1. ordered Zr0.5Ti0.5O2 [C2/m], (110) slab, t_film = 11.0 Å: PET-OMAD-S (machine-learned potential) surface energy 0.77 J/m2
2. CaZn2Ge2 [P4/nmm]: DFT (LDA) theoretical band gap 0.00 eV
3. Hg2Zn3S5, (11-20) film, about 8 Å thick (on the ordered crystal's own axes), with Se for the outermost S: DFT (LDA) theoretical smallest direct gap 1.453 eV
4. LaYTe6, neutral Te-site vacancy (next to 4 Te and 2 Y) in a sheet, 32-atom cell, chemical potentials of the pure elements: SevenNet-0 (machine-learned potential) formation energy 0.31 eV
5. ordered W0.5Mo0.5O2 [Cmmm]: revTPSS density of states within about 0.4 eV of the Fermi level 0.320 states/eV per atom
6. GeSb2Se4 [R-3m], (0001) biaxial strain ε∥ = +1.5%, ordered-cell indexing: DFT-PBEsol density of states within about 0.4 eV of the Fermi level 0.404 states/eV per atom
7. In5GaS6, Zn incorporated on the In sublattice (site 2 of 3) in a sheet, sublattice concentration 1/15: DFT-PBEsol lattice constant a 6.589 Å, height between the outermost atoms 5.107 Å, mean distance from the doped site to its 4 nearest neighbours 2.378 Å, change in area per atom 0.322 %
8. AuGa2 [Fm-3m], (110) surface, 4.4 Å film: PET-OMat-S (machine-learned potential) surface energy 0.65 J/m2